With r²SCAN, we obtain for the (21-37) surface of PtCu6 in R-3m a γ_surf of 1.7 J/m². Calculations on In3Se4 in C2/m, monoclinic with optB88-vdW yield a volumetric mass density of 5.99 g/cm3, an energy above the convex hull of competing phases of 6 meV/atom and a total density of states (TDOS) at E_F of 0.18 per eV per atom.